alpha-As2Te3 (C2/m), interstitial Ru by HSE06 (remark: this charge state isn't settled) → shortest Ru–As bond length, q = +2 2.38 Å, shortest Ru–As bond length, q = 0 2.43 Å, shortest Ru–As bond length, q = -2 2.43 Å
gallium monoarsenide (GaAs), Ru atom occupying a Ga lattice site by r2SCAN (remark: this charge state isn't settled) → shortest Ru–As bond length, q = -1 2.36 Å, distance of the Ru atom from the lattice site, charge -1 0.23 Å
CuAu-ordered AlAs2Ga (No. 115), Ru atom occupying a Ga lattice site, ordered alloy by DD-RSH-CAM → shortest Ru–As bond length, q = -2 2.45 Å, distance of the Ru atom from the lattice site, charge -2 0.01 Å